According to PBE, the (010) surface of Fe2SiP (Pmc21) (5.9 Å film) (remark: doubtful) has a DOS near E_F (about ±0.2 eV) of 1.388 states/eV per atom.